Calculated properties

Crystal	Space group	Theory	Remark	Linear pressure coefficient of E_g [meV/GPa]	Calculated slope of E_g versus the natural logarithm of volume [eV]	Calculated a_V (lowest direct gap) [eV]	Logarithmic volume derivative of the magnetic moment	Bulk modulus −V(∂P/∂V) [GPa]
VDyO3	P21/c	r2SCAN+U	4f levels left out; 4f moments left out	-4.8	0.98	0.76	0.27	202